| formula | space group | case | method | remark | result |
|---|---|---|---|---|---|
| MgZn2O3 | Imm2 | - | RPBE | - | harmonic mean of the directional hole effective masses 0.731 m_e |
| BaTiO3 | C2221 | +0.5% uniaxial strain along [001] | DFT (PBE) | - | harmonic mean of the directional hole effective masses 1.789 m_e; E(ε) − E(0) 0.191 meV atom⁻¹; σ (uniaxial, tension positive) 1.116 GPa |
| YScGa2O6 | R3 | - | DFT-LDA | doubtful | harmonic mean of the directional hole effective masses 2.172 m_e |
| Ga2SeS | P3m1 | - | r²SCAN+rVV10 | - | harmonic mean of the directional hole effective masses 0.342 m_e |